Calculated properties

[HISS] near-interface Si_Hf in an a-HfO2/a-In3GaZn2O8 stack, distance to interface 1 = 1.5 Å, in a-HfO2, O coordination number 6 (remark: one site in one model; shallow levels aren't counted): stable charge across the gap of amorphous In3GaZn2O8 = 0.00 e